Calculated properties

Formula  System  Method  Remark  E_des of the etch product [eV]
amorphous HfF4  reaction Hf(Me2amd)2* + 2 F* → Hf vacancy + HfF2(Me2amd)2(g) (Me2amd = N,N'-dimethylacetamidinate) at a top Hf atom (originally bonded to 6 F), 1.39 nm² cell  RPBE//r²SCAN+rVV10  not checked against measurements; a state may be metastable; one site of one small amorphous model  -0.68
YF3(010) with one added YF3 unit  reaction Y(CH3)2* + F* → YF(CH3)2(g) at the added Y atom (originally bonded to 6 F), simulation cell with a 1.66 nm² cross-section parallel to the surface  r²SCAN+rVV10  not checked against measurements  3.13
α-AlF3(01-12) at its sixfold site  reaction Al(CH3)3* → Al vacancy + Al(CH3)3(g) at a top Al atom (originally bonded to 6 F), 1.92 nm² cell  ωB97M-V//r²SCAN+rVV10  not checked against measurements  3.38
CuCl2(001)  reaction Cu(PEt3)* + 2 Cl* → Cu vacancy + CuCl2(PEt3)(g) at a top Cu atom (originally bonded to 4 Cl), 1.67 nm² cell  rev-vdW-DF2//r²SCAN+rVV10  not checked against measurements; a lower magnetic state may exist; a state may be metastable; its electronic state is in doubt  2.48
BaF2(111)  reaction Ba(Me2amd)2* → Ba vacancy + Ba(Me2amd)2(g) (Me2amd = N,N'-dimethylacetamidinate) at a top Ba atom (originally bonded to 7 F), 1.48 nm² cell  HSE06-D3(BJ)//r²SCAN+rVV10  not checked against measurements  4.97
hexacoordinate site on the (100) face of ScF3  reaction Sc(CO)* + 3 F* → Sc vacancy + ScF3(CO)(g) at a top Sc atom (originally bonded to 6 F), simulation cell with a 1.62 nm² cross-section parallel to the surface  HSE06-D3(BJ)//r²SCAN+rVV10  not checked against measurements; a state may be metastable; includes a rearrangement of the surface; the vacancy's form may be peculiar to r2SCAN+rVV10  4.70
fluorinated m-HfO2(-111) with 18.3 F/nm²  reaction Hf(NMe3)2* + 4 F* → Hf vacancy + HfF4(NMe3)2(g) at a top Hf atom (originally bonded to 6 F; already out on the surface, 6.3 Å from its lattice site), with surface reconstruction, 1.31 nm² surface cell  r²SCAN+rVV10  not checked against measurements; includes a rearrangement of the surface; the surface has many rebuilt forms, and lower ones may exist; the surface is metastable, as it has a lower form  3.67
unmodified α-Al2O3(0001) surface  reaction AlCl3(N2H4)2* + 3 H* (on O) → Al vacancy holding 3 H + AlCl3(N2H4)2(g) at a top Al atom (originally bonded to 3 O), simulation cell with a 1.37 nm² cross-section parallel to the surface  RPBE//r²SCAN+rVV10  not checked against measurements; a state may be metastable  1.95
SnF4(001)  reaction Sn(C2H5)3* + F* → Sn vacancy + SnF(C2H5)3(g) at a top Sn atom (originally bonded to 6 F), simulation cell with a 1.65 nm² cross-section parallel to the surface  RPBE//r²SCAN+rVV10  not checked against measurements; a state may be metastable  0.87
fluorinated rutile SnO2(110), with 9.3 F per nm²  reaction Sn(tfac)3* + F* → Sn vacancy + SnF(tfac)3(g) (tfac = trifluoroacetylacetonate) at a top Sn atom (originally bonded to 5 O and 1 F), 1.29 nm² cell  ωB97M-V//r²SCAN+rVV10  not checked against measurements; a state may be metastable; crowded by its periodic images; sensitive to the slab's thickness  3.63
β-ZrF4(100) bearing one additional ZrF4 unit  reaction Zr(OiPr)3* + F* → ZrF(OiPr)3(g) at the added Zr atom (originally bonded to 6 F), simulation cell with a 1.54 nm² cross-section parallel to the surface  r²SCAN+rVV10  not checked against measurements  2.85
MgF2(110)  reaction Mg(SCH3)2* → Mg vacancy + Mg(SCH3)2(g) at a top Mg atom (originally bonded to 5 F), simulation cell with a 1.58 nm² cross-section parallel to the surface  RPBE//r²SCAN+rVV10  not checked against measurements; a state may be metastable  2.19
HfF4(-111)  reaction Hf(acac)3* + F* → Hf vacancy + HfF(acac)3(g) at a top Hf atom (originally bonded to 6 F), simulation cell with a 1.78 nm² cross-section parallel to the surface  RPBE//r²SCAN+rVV10  not checked against measurements; a state may be metastable  -0.79
GaF3(01-12) (5-fold-coordinated site)  reaction Ga(OH)* + 2 F* → Ga vacancy + GaF2(OH)(g) at a top Ga atom (originally bonded to 5 F), simulation cell with a 2.01 nm² cross-section parallel to the surface  rev-vdW-DF2//r²SCAN+rVV10  not checked against measurements  4.21
clean (100) surface of MgO  reaction Mg(dmae)2* + 2 H* (on O) → Mg vacancy holding 2 H + Mg(dmae)2(g) (dmae = 2-dimethylaminoethoxide) at a top Mg atom (originally bonded to 5 O), simulation cell with a 1.41 nm² cross-section parallel to the surface  ωB97M-V//r²SCAN+rVV10  not checked against measurements; a state may be metastable; crowded by its periodic images  3.61
non-crystalline HfOF2  reaction HfI2* + 2 F* → Hf vacancy + HfF2I2(g) at a top Hf atom (originally bonded to 6 F), simulation cell with a 1.39 nm² cross-section parallel to the surface  HSE06-D3(BJ)//r²SCAN+rVV10  not checked against measurements; a state may be metastable; one site of one small amorphous model  2.56
LaF3(0001)  reaction La(CF3COO)3* → La vacancy + La(CF3COO)3(g) at a top La atom (originally bonded to 9 F), 1.33 nm² cell  RPBE//r²SCAN+rVV10  not checked against measurements  1.78
pristine β-Ga2O3(010)  reaction GaCl3(N2H4)* + 3 H* (on O) → Ga vacancy holding 3 H + GaCl3(N2H4)(g) at a top Ga atom (originally bonded to 3 O), simulation cell with a 1.37 nm² cross-section parallel to the surface  ωB97M-V//r²SCAN+rVV10  not checked against measurements; a state may be metastable; the surface is metastable, as it has a lower form  3.79
chlorinated monoclinic HfO2(-111), with 9.2 Cl per nm²  reaction Hf(acnac)2* + 2 Cl* → Hf vacancy + HfCl2(acnac)2(g) (acnac = 4-iminopent-2-en-2-olate) at a top Hf atom (originally bonded to 4 O and 3 Cl), 1.31 nm² cell  r²SCAN+rVV10  not checked against measurements; includes the strain of a crowded layer; may include a rearrangement of the surface  2.32
LaCl3(10-10)  reaction La(tfac)2* + Cl* → La vacancy + LaCl(tfac)2(g) (tfac = trifluoroacetylacetonate) at a top La atom (originally bonded to 8 Cl), 1.96 nm² cell  RPBE//r²SCAN+rVV10  not checked against measurements  0.58
clean hexagonal La2O3(0001) surface  reaction La(tfac)3* + 3 H* (on O) → La vacancy holding 3 H + La(tfac)3(g) (tfac = trifluoroacetylacetonate) at a top La atom (originally bonded to 6 O), simulation cell with a 1.20 nm² cross-section parallel to the surface  rev-vdW-DF2//r²SCAN+rVV10  not checked against measurements; crowded by its periodic images  3.72
MnCl2(10-14)  reaction MnI2* → Mn vacancy + MnI2(g) at a top Mn atom (originally bonded to 5 Cl), simulation cell with a 1.58 nm² cross-section parallel to the surface  RPBE//r²SCAN+rVV10  not checked against measurements  0.78
CuCl(110)  reaction Cu(TMEDA)* + Cl* → Cu vacancy + CuCl(TMEDA)(g) (TMEDA = tetramethylethylenediamine) at a top Cu atom (originally bonded to 3 Cl), 1.60 nm² cell  ωB97M-V//r²SCAN+rVV10  not checked against measurements; the whole slab distorted, so it may not be the real surface  1.82
NiF2(110)  reaction NiH* + F* → Ni vacancy + NiHF(g) at a top Ni atom (originally bonded to 5 F), simulation cell with a 1.20 nm² cross-section parallel to the surface  ωB97M-V//r²SCAN+rVV10  not checked against measurements; a structure isn't fully relaxed  5.25
amorphous SiO2 bearing 1.4 free OH groups per nm²  reaction Si(hfac)4* + 4 H* (on O) → Si vacancy holding 4 H + Si(hfac)4(g) at a top Si atom (originally bonded to 4 O), simulation cell with a 1.45 nm² cross-section parallel to the surface  RPBE//r²SCAN+rVV10  not checked against measurements; a state may be metastable; another Si also takes a fifth neighbour, which the equation doesn't show; crowded by its periodic images; one patch of a glass that a learned potential made; the site is in a strained three-membered ring; the surface is metastable, as it has a lower form  -1.18
FeCl2(10-14)  reaction Fe(TMEDA)* + 2 Cl* → Fe vacancy + FeCl2(TMEDA)(g) (TMEDA = tetramethylethylenediamine) at a top Fe atom (originally bonded to 5 Cl), 1.50 nm² cell  HSE06-D3(BJ)//r²SCAN+rVV10  not checked against measurements; includes a rearrangement of the surface; the vacancy's form may be peculiar to r2SCAN+rVV10  2.96
CdF2(111)  reaction Cd(C2H5)* + F* → Cd vacancy + CdF(C2H5)(g) at a top Cd atom (originally bonded to 7 F), simulation cell with a 1.50 nm² cross-section parallel to the surface  ωB97M-V//r²SCAN+rVV10  not checked against measurements; a state may be metastable  3.05
InF3(01-12)  reaction In(SCH3)3* → In vacancy + In(SCH3)3(g) at a top In atom (originally bonded to 6 F), 1.17 nm² cell  rev-vdW-DF2//r²SCAN+rVV10  not checked against measurements; a state may be metastable  3.43